formula, space group, case, theory, electronic DOS in a window of about ±0.2 eV centered on the Fermi energy [states/eV per atom]
ZnSr4Ba, "P4/mmm, #123", -, HSE06 hybrid DFT, 1.094
SnGeSe3, P-31m, "sheet, 2 layers", r2SCAN+rVV10, 0.424
(1 0 0)-oriented BiSnAg2Au2 surface, "I4mm, #107", 8.3 Å thick film, DFT (PBEsol), 0.439
ZnPdLa3, -, "(110) film, approximately 10 Å thick, indexed in the ordered unit cell, with Y on the outermost La sites", r2SCAN meta-GGA, 0.812